DFT results

We ran MACE-MPA-0 (machine-learned potential) on ZrCu₂Ga₂ (I4/mmm, #139) and found that its E_form is -0.3 eV per atom.